Ca2MnSbO6 (space group C2/m, monoclinic), germanium at the antimony position, site fraction 1/4 | TASK (remark: not the ground state) | net spin moment of the cell: 15 μB | largest spin moment on one atom: 3.679 μB
LaFe2Si (space group R3m, rhombohedral), neutral vacant iron site (site 2 of 2), 32-atom supercell | r2SCAN (remark: doubtful) | net spin moment of the cell: 28.95 μB
LuGe2TaO8 (space group I-4, tetragonal), neutral vacant germanium site (site 1 of 2), 24-atom supercell | r2SCAN | net spin moment of the cell: 4 μB | largest spin moment on one atom: 0.752 μB
TiGeO4 (space group P2/c, monoclinic), antimony at the titanium position, site fraction 1/4 | SCAN0 (remark: doubtful) | net spin moment of the cell: 0.000 μB | largest spin moment on one atom: 0.001 μB
rorisite (CaFCl) (space group P4/nmm), neutral F vacancy, 48-atom cell | r2SCAN | net spin moment of the cell: 1 μB | largest spin moment on one atom: 0.043 μB
ordered Sn0.4375Si0.5625 (space group Cm, monoclinic), neutral vacant silicon site (site 4 of 9), 48-atom supercell | r2SCAN (remark: doubtful: a label or description may not fit the structure that was computed) | net spin moment of the cell: 0.410 μB | largest spin moment on one atom: 0.065 μB
hexagonal potassium lithium sulphate, phosphorus at the oxygen position (2-fold site), site fraction 1/24 | mBEEF | net spin moment of the cell: 1 μB | largest spin moment on one atom: 0.374 μB
CuAu-ordered CuInS2 (space group P-4m2), Au substituting for In, 1 in 8 | B1WC (remark: doubtful) | net spin moment of the cell: 0.248 μB | largest spin moment on one atom: 0.030 μB
TiS2 (space group I41/amd), Fe substituting for Ti, 1 in 8 | PBEsol (remark: doubtful: the moment doesn't fit the electron count, so bands are partly filled on this k-mesh) | net spin moment of the cell: 1.89 μB | largest spin moment on one atom: 1.569 μB
WMo2Se6, neutral molybdenum antisite on the selenium site (next to 2 Mo and 1 W) in a sheet, 27-atom supercell | LAK | net spin moment of the cell: 2 μB | largest spin moment on one atom: 1.929 μB
Li2OsCl6 (space group R-3, rhombohedral), nickel at the lithium position, site fraction 1/8 | HSE06 | net spin moment of the cell: 9 μB | largest spin moment on one atom: 1.647 μB
KAcSeTe (space group R3m, rhombohedral), neutral vacant tellurium site, 28-atom supercell | SCAN+rVV10 | net spin moment of the cell: 0.000 μB | largest spin moment on one atom: 0.000 μB
K3InP2 (space group C2/c, monoclinic), tellurium at the phosphorus position, site fraction 1/8 | LDA (remark: doubtful) | net spin moment of the cell: 0.260 μB | largest spin moment on one atom: 0.021 μB
CrGa3 (space group P42/mnm, tetragonal), neutral gallium antisite on the chromium site, 32-atom supercell | SCAN+rVV10 (remark: doubtful) | net spin moment of the cell: 0.145 μB | largest spin moment on one atom: 0.173 μB
Cs3MnI5 (space group I4/mcm, tetragonal), neutral vacant cesium site (11-fold site), 36-atom supercell | r2SCAN | net spin moment of the cell: 19 μB | largest spin moment on one atom: 4.484 μB
InSiTe3, neutral vacant indium site in a sheet, 30-atom supercell | r2SCAN+D3(BJ) (remark: doubtful: the moment doesn't fit the electron count, so bands are partly filled on this k-mesh) | net spin moment of the cell: 2.06 μB | largest spin moment on one atom: 0.152 μB